{"compound": "Pt4NiAg", "space_group": "P4/mmm", "system": "spins ferromagnetic", "method": "r²SCAN", "lattice constant a [Å]": 2.756, "unit-cell parameter c [Å]": 11.75, "crystallographic density D_x [g cm⁻³]": 17.61, "⟨d_NN⟩ [Å]": 2.678}